crystal & symmetry & case & theory & remark & result & measured \\
\hline
Y12O17Cl & P-1 & - & PBE & - & a 7.168 Å; b-axis lattice constant 7.201 Å; c 9.361 Å & - \\
Ge$_2$SnSiO$_8$ & Immm, No. 71 & neutral Ge vacancy, calculated in a cell of 36 atoms & PBEsol & - & average outward breathing displacement of the defect's nearest neighbours 0.104 Å; largest displacement magnitude among host-lattice atoms 0.244 Å & - \\
CaAg$_4$Bi$_2$ & R$\bar{3}$m, No. 166 & (10$\bar{1}$0)-oriented surface, 4.2 Å slab & PBE & - & electron work function 3.9 eV & - \\
Re$_4$S$_5$Se$_3$ & Pm, No. 6 & - & PBE+D3(BJ) & - & formation energy from the elements -0.4 eV/atom & - \\
NiCu$_2$Al & P3m1, No. 156 & - & EAM (force field) & - & lowest q = 0 optical phonon frequency ν$_{opt}$ (minus sign if imaginary) 66.25 1/cm & - \\
Ba$_2$InBi & Amm2, No. 38 & (110)-oriented surface, 5.4 Å slab & revPBE & doubtful: it includes the strain energy of another functional's geometry & specific surface energy 0.3 J m⁻² & - \\
TaNbO5 & Pmn21 & (100) surface, 9.6 Å film & r2SCAN & doubtful: it includes the strain energy of another functional's geometry & specific surface energy 0.9 J m⁻² & - \\
GaAlAs$_2$ & - & slab model of the (11$\bar{2}$0) surface, ~8 Å thick ({110} of the parent cubic lattice), outermost As replaced by P & PBEsol & - & E$_{vac}$ − E$_{CBM}$ 4.3 eV & - \\
Ge$_4$SiC & P3m1, No. 156 & neutral antisite Si on the Ge sublattice (site 3 of 4), calculated in a cell of 24 atoms & PBE & - & electronic density of states near the Fermi level (within about 0.4 eV) 0.111 states/eV per atom & - \\
fcc Ir & Fm-3m & neutral Ir vacancy, 36-atom cell, from the pure elements & GFN1-xTB (tight binding) & - & energy of formation -0.1 eV & Ir (Fm-3m): vacancy formation energy = 1.97 eV \\
GaAl$_3$N$_4$ & P3m1, No. 156 & neutral Ga vacancy, (0001) biaxial strain ε = +3%, 32-atom cell, relative to the pure elements & PBEsol & - & energy of formation 7.5 eV & - \\
InGaSe$_2$ & P$\bar{6}$m2, No. 187 & neutral antisite Se on the Ga sublattice, calculated in a cell of 32 atoms & PBE+D3(BJ) & - & average outward breathing displacement of the defect's nearest neighbours 0.225 Å; largest displacement magnitude among host-lattice atoms 0.958 Å & - \\
marcasite-type OsSb$_2$ & - & (100)-oriented surface, 8.9 Å slab & LDA & - & calculated E$_g$ 0.0 eV & bulk OsSb2 (Pnnm): band gap = 0.2 eV \\
BaSr4 & R-3m & (0001) surface, 17.2 Å film & r2SCAN & - & nearest-neighbor distance averaged over all atoms 4.255 Å; film thickness (nucleus to nucleus) 14.08 Å; shortest interatomic distance 4.231 Å & - \\
TiSnSi$_2$O$_8$ & P3m1, No. 156 & - & PBEsol & - & direction-averaged hole mass m$_h$ (harmonic mean) 1.705 m₀; largest normal-mode wavenumber at the simulation cell's Brillouin-zone center 1138 1/cm & - \\
PAsO$_4$ & Pnma, No. 62 & free-standing 2D crystal, N = 2 layers & PBE+D3(BJ) & - & energy of cleavage 0.9 J m⁻² & - \\